Calculated properties

compound & space group & system & functional & remark & result & measured \\
\hline
NbWS3Se & C2/m & - & PBE+D3(BJ) & - & average volume per atom 18.6 A^3/atom & - \\
Cr2AsSb & P-6m2 & (11-20) surface, 3.8 Å film & BLYP & doubtful: it includes the strain energy of another functional's geometry & surface formation energy 0.25 J m-2 & - \\
MoTe2 & P21/m & Bi substituting for Te (site 2 of 4), 12.5% Bi & DFT (LDA) & - & D(E) averaged from about 0.4 eV below to about 0.4 eV above EF 0.431 states/eV per atom & - \\
hafnium zirconium silicide HfZr3Si4 & Pm & - & DFT-r2SCAN & - & D(E) averaged from about 0.4 eV below to about 0.4 eV above EF 0.265 states/eV per atom & - \\
ZrTe2 & P-3m1 & neutral Te vacancy, under -0.75% of biaxial strain in the (0001) plane, 27-atom cell & PBE+D3(BJ) & - & mean radial displacement of the defect's first coordination shell (positive outward) 0.245 angstrom; maximum host-atom displacement 0.249 angstrom & - \\
1T-tin(IV) sulfide & - & 2D sheet, 2 layers & DFT-HSE06 & - & calculated Eg (direct) 2.568 eV & bulk SnS2 (CdI2 type, P-3m1): smallest direct gap 2.88 eV (single crystal, forbidden direct transitions, optical absorption) \\
indium aluminum oxide InAlO3 & Cm & - & DFT-PBE & - & volumetric mass density 5.370 g/cm³; nearest-neighbor distance averaged over all atoms 1.916 angstrom; lattice parameter a 12.14 angstrom; b-axis length 3.128 angstrom; unit-cell edge length c 6.463 angstrom; lattice angle β of the conventional cell 106.9 degrees & - \\
intermetallic NbW & Cmme & (110) surface, 9.2 Å film & DFT-PBE & - & D(E) averaged from about 0.2 eV below to about 0.2 eV above EF 0.981 states/eV per atom & - \\